## Co1 Pt8(100) slab (space group I4/mmm), t_film = 4.1 Å
HSE06 results
net spin moment: 0.8 μ_B/atom

## C2 Ni1 Pu1(010) slab (space group Amm2), t_film = 9.0 Å
PBEsol results
net spin moment: 1.4 μ_B/atom

## Co6 Ir1 Ni2 Pt1 (space group Pm)
r2SCAN results
net spin moment: 1.4 μ_B/atom

## FeCo2Ni (space group P4mm)
HSE06 results
net spin moment: 1.9 μ_B/atom

## Cu2 La3 Sn2(100) slab (space group Immm), t_film = 8.8 Å
r2SCAN results
net spin moment: 0.2 μ_B/atom

## Pd5 V2(100) slab (space group C2/c), t_film = 12.1 Å
HISS results
net spin moment: 0.8 μ_B/atom

## Fe7 Pt6(10-11) slab (space group R-3m), t_film = 4.1 Å
PBEsol results
net spin moment: 1.8 μ_B/atom

## Bi1 Mn1 O4 (space group I4₁/amd)
r²SCAN+rVV10 results
net spin moment: 0.3 μ_B/atom

## γ-MnO₂(001) slab (space group C2/m), t_film = 15.0 Å
r²SCAN+rVV10 results
remark: not the ground state
net spin moment: 1.0 μ_B/atom

## Rh4CoNi5 (space group C2/m), (110) surface, 10.5 Å film
HSEsol results
remark: doubtful: the run may have ended in a false, metastable or unconverged electronic or spin state
net spin moment: 1.2 μ_B/atom

## Br6 Cs2 Mn1, (111) thin film, slab thickness of about 12 Å, surface indexed in the ordered cell
N12-SX results
net spin moment: 0.3 μ_B/atom

## IrNi4, (100) film, about 8 Å thick ({310} on the underlying cubic axes), with Fe for the outermost Ni
r2SCAN results
net spin moment: 1.1 μ_B/atom